Simulation summary

β-N$_4$Si$_3$, started as P63 by LDA (remark: doubtful: it includes the strain energy of another functional's geometry) => ΔE relative to P63/m -0.07 meV/atom